alpha-quartz silica, point defect Sn(Si), charge -1, spin 1/2, about C1 symmetry, nucleus: O with 1 Si at 1.57 Å and 1 Sn at 1.99 Å, 1.99 Å from the atom with the most spin; HSE06 (remark: a lower, rearranged state exists); local p-channel spin population (PAW-sphere projection): 0.012 electrons
β-silicon nitride, point defect Mg(Si), charge 0, spin 1, about Cs symmetry, nucleus: N with 2 Si at 1.73 to 1.74 Å and 1 Mg at 1.98 Å, with the most spin; HSE06; local p-channel spin population (PAW-sphere projection): 0.485 electrons
monoclinic HfO2 [P21/c], interstitial Au, charge +2, spin 1/2, about Ci symmetry, nucleus: O with 1 Au at 2.09 Å and 3 Hf at 2.13 to 2.26 Å, 2.09 Å from the atom with the most spin, mean of 2 alike; HSE06 (remark: this charge is never the stable one); local p-channel spin population (PAW-sphere projection): 0.119 electrons
wurtzite ZnO [P63mc], In on Zn's site next to a vacancy of Zn, charge +1, spin 1, about Cs symmetry, nucleus: O with 4 Zn at 1.96 to 1.98 Å, 3.02 Å from the atom with the most spin, mean of 2 alike; HSE06; local p-channel spin population (PAW-sphere projection): 0.027 electrons
HfZrO4 [Pc], La on Zr's site, polar orthorhombic phase, Hf and Zr in alternate (001) planes, charge +2, spin 3/2, about C1 symmetry, nucleus: O with 1 Hf at 2.09 Å, 1 O at 2.09 Å, 1 Zr at 2.14 Å and 1 La at 2.32 Å, 5.2 Å from the atom with the most spin; HSE06 (remark: a lower, rearranged state exists; the ground state is unsure; the defect's images may have set the spin's place); local p-channel spin population (PAW-sphere projection): 0.462 electrons
AlN (aluminum nitride), point defect N(Al), charge -2, spin 1, about Cs symmetry, nucleus: N with 1 N at 1.33 Å, part of the defect and with the most spin; HSE06; local p-channel spin population (PAW-sphere projection): 0.945 electrons
InGaZnO4 [P2/m], Cr on Ga's site, Ga and Zn ordered in rows, charge +1, spin 1, about Cs symmetry, nucleus: O with 1 Cr at 1.81 Å, 1 Ga at 1.95 Å and 1 Zn at 2.06 Å, 1.81 Å from the atom with the most spin, mean of 2 alike; HSE06; local p-channel spin population (PAW-sphere projection): -0.007 electrons
α-Al2O3 [R-3c], interstitial C, charge +3, spin 1/2, about C1 symmetry, nucleus: O with 1 C at 1.37 Å and 3 Al at 1.95 to 2.24 Å, 1.37 Å from the atom with the most spin; HSE06 (remark: a lower, rearranged state exists); local p-channel spin population (PAW-sphere projection): 0.051 electrons
cubic indium oxide, N(O)–F(O) center, charge +1, spin 1/2, about C1 symmetry, nucleus: O with 4 In at 2.11 to 2.26 Å, 2.91 Å from the atom with the most spin; HSE06; local p-channel spin population (PAW-sphere projection): 0.034 electrons
GaN (gallium nitride), point defect Ge(N), charge +2, spin 3/2, about C3v symmetry, nucleus: N with 4 Ga at 1.90 to 1.97 Å, 3.25 Å from the atom with the most spin, mean of 6 alike; HSE06; local p-channel spin population (PAW-sphere projection): 0.057 electrons
monoclinic ZrO2 [P21/c], Fe on Zr's site, charge -1, spin 5/2, about C1 symmetry, nucleus: O with 3 Zr at 2.13 to 2.24 Å and 1 Fe at 2.17 Å, 2.17 Å from the atom with the most spin; HSE06; local p-channel spin population (PAW-sphere projection): 0.061 electrons
rutile titanium dioxide, point defect Al(Ti), charge 0, spin 1/2, about C1 symmetry, nucleus: Ti with 6 O at 1.82 to 2.16 Å, 2.16 Å from the atom with the most spin; HSE06; local p-channel spin population (PAW-sphere projection): -0.003 electrons; d-projected spin magnetization within the atom's PAW sphere: -0.013 electrons